## amorphous InGaZnO₄ cooled from the melt at 270 K/ps, Zn atom (bonded to 4 O; to 5 O without the defect; 2.47 Å from the defect) at interstitial H (charge -1; as a hydroxyl; nearest metals Zn at 2.5 Å, In at 2.5 Å, In at 2.7 Å, Zn at 2.7 Å and Zn at 2.8 Å)
HSE06 on r2SCAN geometries results
remark: such values missed their lab check; a learned potential made the glass; the structure isn't a minimum in HSE06; it may ionize in a larger cell; metals trap two of the electrons, and in HSE06 such forms are almost never as stable as charge +1; includes a lasting rearrangement of the glass
quadrupole coupling C_Q of ⁶⁷Zn: -17.5 MHz